DFT results

## α-cristobalite SiO2(101) with 4.9 single silanols per nm², band of the O-H stretch of OH bonded to Si (2 modes per cell) at the reacting site before the step Hf-O-H* + HfCl4 → Hf-O-HfCl3* + HCl (earlier: HfCl4 binds at O-H and loses Cl as HCl, then H2O replaces the grafted group's Cl with OH, releasing HCl (three times)), 1.6 nm² cell
DFT (PBEsol) results
remark: such values missed their lab check in r2SCAN+rVV10
intensity-weighted ⟨ν̃_harm⟩: 3638 cm-1

## Cl-covered Si(001)-2×1, band of the antisymmetric Ge-H stretch of GeH3 bonded to Ge (2 modes per cell) at the reacting site after the step GeH4(g) + Cl* → GeH3* + HCl(g) (at a surface Ge atom next to Si), 2.4 nm² cell
r2SCAN+rVV10 results
remark: the product may have lower forms
intensity-weighted ⟨ν̃_harm⟩: 2187 cm-1
fundamental frequency in the Morse oscillator model: 2111 cm-1
harmonic wavenumber with deuterium substituted for hydrogen: 1559 cm-1